{"formula": "KLiAgAsSe₂S₂", "sg": "C2, monoclinic", "xc": "r²SCAN with spin-orbit coupling", "r2SCAN+SOC band gap [eV]": 1.06}
{"formula": "ordered In₀.₅Ga₀.₂₅Al₀.₂₅P", "sg": "Pc, monoclinic", "xc": "r²SCAN with spin-orbit coupling", "r2SCAN+SOC band gap [eV]": 1.87, "expt.": "In0.5Ga0.25Al0.25P (alloy, F-43m): band gap = 2.25 eV (disordered alloy, at direct-indirect crossover composition)"}
{"formula": "AgGa₁₁O₁₂F₁₂", "sg": "C2, monoclinic", "xc": "r²SCAN with spin-orbit coupling", "r2SCAN+SOC band gap [eV]": 1.24}